Task: estimate the r²SCAN result for the Be-Hf pair (Be_Al–Hf_Al) in w-aluminium nitride (charge 0) (remark: such values missed their lab check, which had only other elements).
Answer: initial-state Al 2p binding-energy shift from the perfect crystal (mean over 2 atoms 2.7 Å from the defect's centre) 0.01 eV, initial-state Al 2p binding-energy shift from the perfect crystal (one atom 3.7 Å from the defect's centre) 0.13 eV, initial-state Al 2p binding-energy shift from the perfect crystal (mean over 2 atoms 4.0 Å from the defect's centre) -0.20 eV and initial-state Al 2p binding-energy shift from the perfect crystal (mean over 2 atoms 4.3 Å from the defect's centre) -0.21 eV